Computed values

1. RuF5* + Si* -> RuF4* + SiF* on Ru (0001): rev-vdW-DF2 Ru-F distance in the transition state (breaking bond) 2.06 Å, F-Si distance in the transition state (forming bond) 2.18 Å, magnitude of the transition state's imaginary frequency (rigid slab) 201 cm-1, net Bader charge on the adsorbate in the transition state -0.79 e, zero-point correction to the forward barrier -0.03 eV